Computed values

LiZrSb in P4/nmm / r2SCAN+rVV10 / volume 20 Å³ per atom
USc2Ni9 intermetallic in R-3m / r²SCAN / volume 13 Å³ per atom
strontium magnesium nickel phosphide (Sr7Mg16NiP16) in Cm / r2SCANh / volume 23 Å³ per atom
ZrRh36Sn23 intermetallic in R3 / r²SCAN / volume 18 Å³ per atom